GGA-PBE gives cubic Cs₃Sb (uniaxial [110] strain of +2.4%) an electron effective mass of 0.18 electron masses. rigid-ion Morse (force field) predicts that BaSr2Ge3O9 (space group P4/mmm) (+4.5% biaxial strain in the (110) plane) has an energy relative to the unstrained cell of 54.49 meV/atom and a mean in-plane stress, positive in tension of 15.68 GPa. DFT-LDA predicts that MgHgSeTe (space group Pmm2) has an electron effective mass of 0.05 electron masses. mBJ predicts that Sc₂InAlO₆ (space group P6̄m2) (remark: doubtful) has a hole mass (harmonic mean over directions) of 1.843 m_e.